- H interstitial inside the layer of free-standing monolayer 1T-ZrS2: r2SCAN+rVV10 + spin-orbit coupling (remark: a shallow level, mostly set by the cell's size; depends on the cell's size; the same atoms are lower as another defect; one charge is never the lowest in HSE06 (negative U); such values missed their lab check) trap level E_t − E_v (0/+) 1.27 eV, trap depth E_c − E_t (0/+) 0.23 eV, CTL (+1/0) w.r.t. vacuum -5.49 eV
- Ga2O3 in the amorphous state, O atom (bonded to 3 Ga; 3.46 Å from the defect) at an O vacancy (charge +2; the missing O was bonded to 2 Ga; nearest metals Ga at 2.4 Å, Ga at 2.7 Å, Ga at 3.0 Å, Ga at 3.3 Å and Ga at 3.5 Å): r²SCAN (remark: such values missed their lab check; a learned potential made the glass) C_Q (e²qQ/h) of ¹⁷O 4.52 MHz, electric field gradient asymmetry parameter 0.52
- surface formed when 8.5 F atoms per nm² are added to clean Si(100) with p(2×2) dimer buckling, recoil ejection of SiF2 from the surface, recoil group: whole SiF2, direction: outward normal, Si-Si bonds to surface: 2, depth of group's Si below highest atom: 1.49 Å, cell: 1.18 nm², temperature: 0 K: PBEsol on r2SCAN geometries (remark: the same calculation in r2SCAN missed its lab check on differences between elements' cohesive energies) single-point removal energy of neutral SiF2 with no geometry optimization 3.24 eV
- the Os adatom on Al-terminated CsCl-type OsAl(100), ideal cut, lowest-energy termination: r²SCAN (remark: not checked against measurements; uses lower magnetic states in which it wasn't relaxed) HTST prefactor 180 THz, modulus of the imaginary vibrational frequency at the saddle point 2.5 THz
- wurtzite AlN with Sc on 27.1% of the cation sites, (0001) film at 0% biaxial strain, one quasi-random Al35Sc13N48 cell, single domain: r2SCAN+rVV10 clamped-ion contribution to the piezoelectric constant e33 -0.51 C m⁻², internal-strain contribution to the piezoelectric constant e33 2.75 C m⁻², clamped-ion elastic constant C33 382 GPa
- gas-phase reaction YCl2(NEtMe) → YCl2 + NEtMe: a collision-limit estimate on PBE0-D3(BJ) (remark: not checked against measurements) upper limit of log10 k∞ (k∞ in s⁻¹) at 200 °C -19.8, upper limit of log10 k∞ (k∞ in s⁻¹) at 300 °C -12.9, upper limit of log10 k∞ (k∞ in s⁻¹) at 400 °C -8.1
- gas-phase reaction ZnH(NiPr2) → ZnH2 + iPrN=CMe2: r2SCAN-D4//PBE0-D3(BJ) (remark: not checked against measurements) ΔH_298K for the reaction 98.6 kJ/mol
- freestanding ZrO2 membrane with (001) faces and 6 cation layers, derived from the polar oIII polymorph (Pca2_1), polarization axis c, +3% applied biaxial strain, 1 OH⁻ bound to the positively poled surface and as many H⁺ to the negatively poled one per 28 Å² cell: one-shot HSE06 on r2SCAN+rVV10 orbitals and geometries (remark: not checked against measurements; includes the effect of the field from its faces' net charge) excess energy per surface area (mean of both faces, relative to the equally strained crystal and free H2O at 0 K) 1.151 J/m², energy relative to the bulk monoclinic (P21/c) phase without strain and free H2O at 0 K 482.4 meV per cation
- monoclinic (P21/c) Hf0.5Zr0.5O2 with Ca on 6.25% of the cation sites and compensating vacancies on 3.12% of the O sites, clamped to the polar phase's (001) plane at 0% biaxial strain, in its own lowest orientation, one quasi-random Hf15Zr15Ca2O62 cell: r2SCAN+rVV10 (remark: not checked against measurements) calculated electronic band gap (counting any defect levels) 4.20 eV
- the gas-phase dissociative ionization e⁻ + SiHF2Cl → SiHF2 + Cl⁺ + 2 e⁻: ωB97M-V//ωB97X-D3(BJ) (remark: not checked against measurements) thermochemical threshold at 0 K 18.05 eV
- isolated neutral Li–N diatomic system, lowest state found, V(r)/(Z_1Z_2e²/4πε_0r): scalar-relativistic r2SCAN (remark: not checked against measurements) screening function χ at an internuclear separation of 0.6 Å 0.0707, screening function χ at an internuclear separation of 0.7 Å 0.0529, screening function χ at an internuclear separation of 0.8 Å 0.0408, screening function χ at an internuclear separation of 0.9 Å 0.0313, screening function χ at an internuclear separation of 1 Å 0.0234, screening function χ at an internuclear separation of 1.1 Å 0.0163
- α-germanium, Ti substitutional, μ_i = μ_i(pure element) for every species: r2SCAN with HSE06 band edges (remark: an unsure finite-size correction; not checked against measurements) defect formation energy E^f for a mid-gap Fermi level 1.40 eV, favoured charge state with the Fermi energy at the middle of the band gap 0.00 e
- Al2O3 on Al0.25Ga0.75N(0001), Al atom (bonded to 4 O at 1.69 to 1.79 Å; 4.5 Å into the amorphous Al2O3 from the interface at the Ga face (0001) of Al0.25Ga0.75N) in a stack: HSE06 (remark: one small model of the interface; the glass has partly ordered) ground-state intrinsic atomic orbital (IAO) charge on the aluminum atom 1.33 e
- Ir(111) slab with a p(2×2) array of O adatoms in threefold fcc positions (¼ monolayer), surface O atom (bonded to Ir, and to C and Al of the adsorbate; 0.9 Å above the adsorbate-free surface's top heavy atom) beside reacted AlMeCl2 (split into AlCl2 (on Ir and O) and CH3 (on O)), at a coverage of 0.98/nm²: r2SCAN+rVV10 (remark: other products may be lower) bond length d(O-Ir) 2.14 Å, bond length between surface O and adsorbate C 1.43 Å, bond length between surface O and adsorbate Al 1.79 Å
- the reaction NH3* + O* → NH2* + OH* on Al-terminated RuAl(100): r2SCAN+rVV10//rev-vdW-DF2 (remark: not checked against measurements) reaction energy relative to isolated adsorbed species, without coadsorbate interactions -0.44 eV
- fifth transition state in the aqueous cleavage of the Si-N bond of Si(NH2)2F-NHSiH3 (a cluster model of silicon nitride) by acid hydrolysis with H3O⁺, 3 further explicit waters, etchant at 1 mol/L, associative path; at this point: 3 H transfers: ωB97M-V/SMD//B3LYP-D4 Si–N(leaving group) Wiberg bond index 0.59, q_IAO(central Si) 1.80 e, leaving N atom charge (IAO) -1.14 e
- 4H-SiC (P63mc), As on Si's site next to interstitial N, 4H polytype, charge +1, spin 1/2, on the quasi-cubic site of Si, about C1 symmetry, nucleus: Si with 1 N at 1.72 Å and 3 C at 1.84 to 1.91 Å, 2.52 Å from the atom with the most spin, mean of 2 alike: DD-PBE0 on HSE06 geometries (remark: the isotropic part lacks core polarization) A_iso(²⁹Si) -72.6 MHz, A_dip(²⁹Si) (A∥ = A_iso + 2A_dip) -5.14 MHz
- β-silicon nitride (#176), O atom occupying a N lattice site, most favourable atomic arrangement for each defect charge: r²SCAN (remark: not checked against measurements) triply degenerate eigenvalue of the elastic dipole tensor (q = +1, E_F = E_v, > 0 for dilatation of the crystal) -1.8 eV
- H_i point defect near the interface of a-Al2O3 on a-In3GaZn2O8, 0.5 Å from interface 1 in a-In3GaZn2O8, bonded to 1 O for q = +1 and to 1 In + 1 Zn for q = -1, E_F at the VBM of a-In3GaZn2O8, relative to H2 molecules: r²SCAN (remark: one site in one model; not checked against measurements) formation energy for a defect charge of 0 2.23 eV, formation energy for a defect charge of -1 2.86 eV
- aniline adsorbed on hydroxylated monoclinic HfO2(-111), with 2.3 terminal OH and 2.3 bridging OH per nm², coverage 0.76 per nm², intact: RPBE-D3//r2SCAN+rVV10 (remark: not checked against measurements) adsorption energy, defined as E(adsorbate/surface) − E(surface) − E(free adsorbate) -1.49 eV
- extra lithium atom in amorphous SiO2 with an OH content of one group per six Si atoms, in charge state +1, mean value across supercells: PBEsol on r2SCAN geometries (remark: not checked against measurements; the glass is a bond-switching model) E_m (10 Å, from lowest-energy site) 0.73 eV
- tetragonal copper dialuminide (#140), free-standing (110) nanofilm (thickness 0.99 nm), [1-1-1] transport at 300 K, 9-atomic-layer slab with two Al-terminated surfaces, each cleaved 1.35 Å above the underlying Al layer, top side carrying an ordered F adlayer of 4.9 × 10¹⁴ atoms/cm²: PBEsol on rescaled r2SCAN geometries (remark: not checked against measurements) Sharvin conductance per unit width with E_F shifted by -0.2 eV 7.88 G₀/nm, Sharvin conductance per unit width with E_F shifted by -0.1 eV 7.82 G₀/nm, Sharvin conductance per unit width with E_F shifted by +0.1 eV 7.08 G₀/nm, Sharvin conductance per unit width with E_F shifted by +0.2 eV 6.83 G₀/nm
- P solute at a symmetric Σ11 (332)/[1-10] tilt boundary in BCC Mo, interstitial solute, 4.3×10¹⁴ atoms/cm²: LAK + Landauer transport (remark: the same calculation in r2SCAN missed its lab check on pure metals' clean boundaries; the solute changed the boundary's structure; may not be converged) solute-induced increase in specific grain boundary resistance 0.376 fΩ m², specific resistance 1.33 fΩ m², 1 − T̄ (T̄ = mean electron transmission probability) 60.6 %, area-normalized Landauer conductance 0.4549 ×10¹⁵ S/m²
- the gas-phase dissociative ionization e⁻ + S2Cl2 → SCl⁺ + SCl + 2 e⁻, parent molecule: disulfur dichloride: B2GP-PLYP-D3(BJ)//ωB97X-D3(BJ) (remark: not checked against measurements) thermochemical threshold at 0 K 12.10 eV
- C2H4NO2⁻ binding to [Al(H2O)6]³⁺ in water to give [Al(C2H4NO2)(H2O)4]²⁺ with release of 2 H2O, ligand, in any protonation state: acetohydroxamate: ωB97M-V/C-PCM//B3LYP-D4 with no outer waters (remark: the same calculation in ωB97M-V/SMD missed its lab check) binding constant expressed as log10 K at 25 °C 35.8
- gas-phase dissociative ionization e⁻ + BMe2(SiCl3) → BMe(SiCl3) + CH3⁺ + 2 e⁻: ωB97M-V//ωB97X-D3(BJ) (remark: not checked against measurements) thermochemical threshold at 0 K 14.16 eV
- clean (0001) surface of ruthenium, MoO2Cl2 adsorbed on a full inhibitor layer of 3-hexyne (bound by hexyne → C6H9* + ½ H2; 3.2 per nm²), less one molecule per cell,, slab cell with a surface area of 1.57 nm²: transition-state theory on r2SCAN+rVV10 (remark: not checked against measurements; with estimated vibrations) log10 of the rate constant for non-dissociative desorption in s⁻¹ at 250 °C 12.3
- isolated neutral Li–As diatomic system, lowest electronic state located, positive if the negative end points away from As: scalar-relativistic r2SCAN dipole moment at a separation of 0.8 Å -1.40 D, dipole moment at a separation of 0.9 Å -1.42 D, dipole moment at a separation of 1 Å -1.46 D, dipole moment at a separation of 1.1 Å -1.55 D, dipole moment at a separation of 1.2 Å -1.68 D, dipole moment at a separation of 1.3 Å -1.88 D
- hydroxylated α-cristobalite SiO2(101) (single silanols, 4.9 OH/nm²), F atom (bonded to Ti; accepting an H bond from O; one of 4 alike) of intact adsorbed TiF4, at a coverage of 0.61/nm²: r2SCAN ΔSCF on r2SCAN+rVV10 geometries (remark: its lab check passed, but had no case like this) F 1s XPS peak position on a binding-energy scale zeroed at the adsorbate-free surface's vacuum level and calibrated with one measured line 690.93 eV
- a-In–Ga–Zn–O with cation ratio In:Ga:Zn = 1:1:4, O atom (bonded to 1 In and 3 Zn at 1.92 to 2.19 Å) (the lower in coupling of 2 such), sample 3, generated by quenching, no defect introduced: r2SCAN with semicore states (remark: such values missed their lab check; a learned potential made the glass) C_Q (e²qQ/h) of ¹⁷O 3.09 MHz
- TiSi2O6 in the amorphous state, one H2 molecule, static, min.-energy site, 1 cell, d(center–nearest atom) = 2.84 Å in pristine glass, min. contact d(H···O) = 2.82 Å: r2SCAN+rVV10 (remark: a learned potential made the glass; bonds of the glass change; counted from a lower form of the glass) highest harmonic eigenfrequency of the guest with the glass immobilised 4360 cm-1, 2nd highest harmonic frequency of the guest (host atoms fixed) 220 cm-1, 3rd largest harmonic wavenumber of the guest species with the host immobilized 190 cm-1, 4th highest guest harmonic frequency in the frozen-host approximation 150 cm-1, 5th highest guest harmonic frequency in the frozen-host approximation 120 cm-1
- isolated neutral H–Au diatomic system, lowest state found, head-on (180° c.m. scattering), c.m. energies: scalar-relativistic PBE0 (remark: not checked against measurements) apsis of the collision at 1 eV 1.100 Å, apsis of the collision at 3 eV 1.039 Å, apsis of the collision at 10 eV 0.910 Å, apsis of the collision at 30 eV 0.744 Å, apsis of the collision at 100 eV 0.545 Å, apsis of the collision at 300 eV 0.3764 Å